DFT results

Pb2CaSb2 in R-3m; r²SCAN; ΔHf -0.52 eV per atom